According to DFT (r2SCAN), a Ba dopant on a Ga site in cubic GaAs (q = -1, Ba displaced from the lattice site after relaxation) has a distance from Ba to As (the 3 nearest As among the neighbors of Ba and of its starting site) of 3.01 Å and a distance from Ba to As (the 4th nearest As among the neighbors of Ba and of its starting site) of 3.03 Å.